{"formula": "Mo(NMe2)4 adsorbed on α-cristobalite SiO2(101) with 4.9 single silanols per nm²", "case": "0.61 intact molecules per nm²", "xc": "r2SCAN+rVV10", "remark": "this method missed its lab check", "E_slab+ads − E_slab − E_ads,free [eV]": -0.95}